compound; system; theory; remark; change in the mean binding-energy difference O 1s less Zn 2p (relative to crystalline ZnO, highest of 4 quenched samples) [eV]; run-to-run scatter (1σ, 4 melt-quench runs) of the change in average ΔE_B(O 1s − Zn 2p) [eV]
amorphous indium-zinc oxide (1:3 In:Zn); pristine; r²SCAN ΔSCF; "such values missed their lab check; a learned potential made the glass"; -0.44; 0.06